DFT results

- Sb2SeTe2 [C2/m], sheet, 2 layers: DFT (LDA) electron affinity 4.6 eV
- ordered CdS0.2Te0.8 [Cm], Cu_i (q = 0), simulation box of 30 atoms: DFT-r2SCAN (remark: doubtful: the moment doesn't fit the electron count, so bands are partly filled on this k-mesh) theoretical widest gap near the Fermi level 0.534 eV, theoretical gap between filled and empty levels 0.000 eV
- Zr6MnPb2 [P-62m]: optPBE-vdW volume 22 Å³/atom
- Mg3Y3Ir2Au, (10-10)-oriented film, ≈13-Å-thick layer, indices in the ordered crystal's lattice basis: HSE12s theoretical band gap 0.0 eV
- CsCdAs [P4/nmm], (100) facet, 6.9 Å slab: DFT-HSE06 ionization energy 3.3 eV
- MgMoN2 [P63/mmc], As_Mg, sublattice concentration 1/8: TM substitution energy 6.1 eV
- ordered MgAl1.5Ga0.5O4 [Cm], V_O (q = 0) (site 6 of 6), simulation box of 56 atoms: GW (G₀W₀@PBEsol) theoretical widest gap near the Fermi level 4.350 eV, theoretical gap between filled and empty levels 4.350 eV
- HfZr4Zn3 [P4/mmm], Ta substituting for Zr (next to 4 Hf, 4 Zn and 4 Zr), 1 in 16: PET-OMAD-S (machine-learned potential) substitution energy 0.5 eV
- scheelite-type CaWO4, (101) facet, 14.2 Å slab: DFT-HSE06 electron affinity 1.4 eV
- Mg2ScCu [C2/m], Cd substituting for Mg (12-fold site), 1 in 16: SOGGA (remark: doubtful: it includes the strain energy of another functional's geometry) substitution energy -0.4 eV
- ordered Zr0.5Ti1.5VC3 [C2/m]: GAM density of states within about 0.4 eV of the Fermi level 0.381 states/eV per atom
- In4GaAl2As7 [Cm], V_As (q = 0) (site 4 of 7), simulation box of 42 atoms: HISS (remark: doubtful) theoretical widest gap near the Fermi level 0.993 eV, net spin moment of the cell 1 μB
- Rb2As3 [Fmmm], As_i (q = 0), in the arsenic-rich limit, using a cell of 30 atoms: MACE-MPA-0 (machine-learned potential) formation energy 0.7 eV
- La3Pd [Cmcm], La_Pd (q = 0), in the palladium-rich limit, using a cell of 24 atoms: DFT-HSE06 (remark: doubtful: it includes the strain energy of another functional's geometry) formation energy 3.1 eV
- Cu2Te [Cmcm], V_Cu (q = 0) (10-fold site), in the tellurium-rich limit, using a cell of 36 atoms: rVV10 formation energy 0.3 eV
- AgHg2BS4 [Pmn21], Tl_Hg, sublattice concentration 1/8: r2SCAN+D4 substitution energy 0.5 eV
- InBiTe2 [R-3m], (11-20) facet, 6.7 Å slab: DFT (LDA) work function 4.4 eV
- Cu4Ga3FeS8 [C2]: DFT-HSE06 net magnetic moment 0.3 μB/atom
- NiAgCu2Al6 [Cm], neutral Al vacancy (site 5 of 6), 30-atom cell: DFT-r2SCAN mean outward shift of the defect site's first shell of neighbours -0.070 Å, largest shift of a host atom 0.349 Å
- Hf2NbPd9 [P4/mmm], Nb_Pd (q = 0) (site 2 of 4), simulation box of 24 atoms: TM density of states within about 0.4 eV of the Fermi level 0.640 states/eV per atom
- Zr4Au4AlGa3 [P-43m]: DFT-PBEsol longitudinal speed of sound in a polycrystal 4.599 km/s, transverse speed of sound in a polycrystal 2.376 km/s, elastic Debye temperature 291.0 K
- Ca3Ga2Ge4 [C2/m], In_Ge (next to 1 Ga and 2 Ge), sublattice concentration 1/12: optB88-vdW density of states within about 0.4 eV of the Fermi level 0.245 states/eV per atom
- Ag2AlBSe4 [I-4], (100) facet, 5.8 Å slab: DFT-r2SCAN (remark: doubtful: it includes the strain energy of another functional's geometry) surface energy 0.5 J/m2
- Nb8Rh [I4/mmm], (110) facet, 6.8 Å slab: r2SCAN+rVV10 surface energy 2.9 J/m2
- Ta3W3Mo [R3m], (11-20) facet, 11.3 Å slab: DFT-HSE06 (remark: doubtful: it includes the strain energy of another functional's geometry) surface energy 3.2 J/m2
- TaIrZn2 [I-4m2], (100) facet, 8.3 Å slab: DFT-r2SCAN surface energy 2.1 J/m2
- TiSi3TaC5 [P3m1], V_Ti (q = 0), 40-atom supercell, referenced to the pure elements: WC (remark: doubtful: it includes the strain energy of another functional's geometry) formation energy 6.0 eV
- Nb5In [P4/mmm], (110) facet, 9.6 Å slab: r2SCAN+SOC surface energy 2.0 J/m2
- TiNb2TaC4 [P4/mmm], V_C (q = 0) (next to 4 Nb and 2 Ta), simulation box of 32 atoms: r2SCAN+SOC density of states within about 0.4 eV of the Fermi level 0.316 states/eV per atom
- Ca5Ga [P4/mmm], (110) facet, 10.6 Å slab: optB88-vdW work function 1.9 eV
- TiCo4Cu [F-43m], V_Cu (q = 0), simulation box of 24 atoms: DFT-r2SCAN (remark: doubtful) mean outward shift of the defect site's first shell of neighbours 0.003 Å, largest shift of a host atom 0.012 Å
- RuCoNi2Si8 [I4/mmm], Ru_Si (q = 0) (site 1 of 2), 24-atom supercell, referenced to the pure elements: DFT-HSE06 (remark: doubtful: it includes the strain energy of another functional's geometry) formation energy 1.0 eV